DFT results

Crystal; Space group; System; Functional; Result
Cs4IrO4; C2/m; -; r2SCAN; "density 5.85 g/cm³; energy above competing phases -72 meV/atom; cohesive energy 3.70 eV/atom"
C3Ho2W2; C2/m; (31-1) face; r2SCAN; work function 3.56 eV
Ca6Mg2N; Fm-3m; -; r2SCAN; bulk modulus 28 GPa
Li3O10V5; P-1; -; r2SCAN+U; volume 10.1 Å³ per atom
strontium aluminum niobate (Sr2AlNbO6); Fm-3m; -; Boltzmann equation in the hybrid HSE06; "share of the lattice thermal conductivity that is tunnelling between modes at 300 K by the Boltzmann equation in HSE06 8.10 %; ratio of the best direction's lattice thermal conductivity to the worst's at 300 K by the Boltzmann equation in HSE06 1.00; lattice thermal conductivity in its worst direction at 300 K by the Boltzmann equation in HSE06 8.68 W/(m K); mean width of the phonons, as a share of their frequency, at 300 K by the Boltzmann equation in HSE06 2.18 %; mean lattice thermal conductivity in HSE06 at 300 K 8.68 W/(m K)"
AsIn4P3; P-43m; -; r2SCAN+rVV10; calculated least direct gap 0.80 eV
BrCs2O2; C2/m; (112) face; r2SCAN+rVV10; surface energy 0.24 J/m²
Zr5Si2Sb2; Cmce; (100) surface; r2SCAN; work function 4.63 eV
CaP2Zn2; P-3m1; -; phonons at Γ and the response to a field (r2SCAN); "static permittivity, as AMSET was given it 17.5; polar phonon's effective energy 41 meV"
AlNaSe2; I4/mcm; -; B3LYP; calculated band gap 3.39 eV
AgZn2AlS4; I-42m; -; r2SCAN; "lattice thermal conductivity along a at 300 K by the Boltzmann equation in r2SCAN 4.69 W/(m K); lattice thermal conductivity along b at 300 K by the Boltzmann equation in r2SCAN 4.69 W/(m K); lattice thermal conductivity along c at 300 K by the Boltzmann equation in r2SCAN 3.49 W/(m K); free path beyond which half of the heat is carried at 300 K by the Boltzmann equation in r2SCAN 103.2 nm; mean lattice thermal conductivity with one isotope of each element at 300 K by the Boltzmann equation in r2SCAN 4.37 W/(m K); share of the heat-carrying phonons' scattering that is by four-phonon collisions at 300 K by the Boltzmann equation in r2SCAN 23.4 %"
MnO12Sr4Ti3; Im-3m; -; Meep, on r2SCAN+U with the gap of HSE06; "wire-grid extinction ratio at 248 nm 25.4 dB; wire-grid transmittance at 248 nm 48 %"
Co2In4Sc5; Pbam; -; r2SCAN; "largest atomic moment 1.03 μB; magnetisation 0.00 T; size of the spin polarisation at Fermi level 0.00 %; lead of parallel spins over the best other order -10 meV per magnetic atom"
chalcopyrite magnesium silicon arsenide; -; -; r2SCAN's bands fitted to HSE06's (with spin-orbit coupling); band gap of the bands used, in HSE06 with spin-orbit coupling 1.64 eV
Cu5RbSe3; Pmma; -; r2SCAN; "density 5.95 g/cm³; energy above competing phases 17 meV/atom; cohesive energy 3.49 eV/atom"
OSc2Se2; C2/m; -; r2SCAN; lattice thermal conductivity in its best direction at 300 K by the Boltzmann equation in r2SCAN 10.72 W/(m K)
CaO6V4; C2/c; -; r2SCAN+U; volume 10.4 Å³ per atom
Au2O11Ta4; Cc; -; Meep, on r2SCAN with the gap of HSE06; efficiency of a flat lens's zone at 633 nm 54 %
Sc5Se5Si; Cm; spin-orbit: if heavy; r2SCAN; "logarithmic mean energy of the phonons that couple in r2SCAN, with any correction for spin-orbit coupling 21.6 meV; product of λ and the phonons' mean square energy in r2SCAN, with any correction for spin-orbit coupling 113 meV²; depairing current density without defects 0.00 MA/cm²"
ZnInGaO4; R3m; -; phonons at Γ and the response to a field (r2SCAN); "static permittivity, as AMSET was given it 10.7; polar phonon's effective energy 68 meV"
LaNiIn4; Cmcm; -; r2SCAN; "resistivity at 300 K of a square wire 8 nm wide in r2SCAN, with any correction for spin-orbit coupling 36.2 μΩ cm; Drude lifetime of the electrons at 300 K in r2SCAN, with any correction for spin-orbit coupling 12.4 fs; phonon-limited resistivity at 77 K by Ziman's formula in r2SCAN, with any correction for spin-orbit coupling 4.72 μΩ cm; plasma energy in r2SCAN, with any correction for spin-orbit coupling 4.12 eV; rise of the phonon-limited resistivity with temperature at 300 K in r2SCAN, with any correction for spin-orbit coupling 0.345 % per K; ratio of the highest to the lowest resistivity by direction 2.18"
Ca2Ga2S4Se; P-3m1; -; r2SCAN+rVV10; "shear modulus 23 GPa; Young's modulus 58 GPa"
Bi4O7; P-1; temperature: 300, grain: 20; Boltzmann equation in PET-MAD, on a structure that the potential relaxed and DFT didn't; "mean lattice thermal conductivity at 300 K by the Boltzmann equation in a learned potential 1.04 W/(m K); lattice thermal conductivity in its best direction at 300 K by the Boltzmann equation in a learned potential 1.34 W/(m K); lattice thermal conductivity in its worst direction at 300 K by the Boltzmann equation in a learned potential 0.77 W/(m K); ratio of the best direction's lattice thermal conductivity to the worst's at 300 K by the Boltzmann equation in a learned potential 1.75; mean lattice thermal conductivity with one isotope of each element at 300 K by the Boltzmann equation in a learned potential 1.04 W/(m K); mean width of the phonons, as a share of their frequency, at 300 K by the Boltzmann equation in a learned potential 6.90 %"
MgCuAs; Pnma; -; r2SCAN, under hydrostatic pressure; bulk modulus under hydrostatic pressure 86 GPa
GeSe3Si; C2/m; -; DD-RSH-CAM with spin-orbit coupling; calculated band gap 1.77 eV
N4OZr8; P-4m2; -; r2SCAN; volume 14.9 Å³ per atom
Bi2OS2; P4/nmm; -; phonons at Γ and the response to a field (r2SCAN+rVV10); "static permittivity, as AMSET was given it 136.0; polar phonon's effective energy 31 meV"
FeMn2O6Ta; R3; -; r2SCAN+U; net moment 0.00 μB per atom
Ca3N3V; Cmcm; -; HSE06, on the structure from r2SCAN; electronic permittivity in HSE06 6.33
KLi4Pb8; I4/mmm; -; r2SCAN; volume 27.5 Å³ per atom
CdGe2O5; P-1; -; HSE06; calculated band gap 3.60 eV
βII-lithium iron silicate; -; -; HSE06, on the structure from r2SCAN+U, of the electrons alone, at long wavelengths; "refractive index 1.707; birefringence 0.040"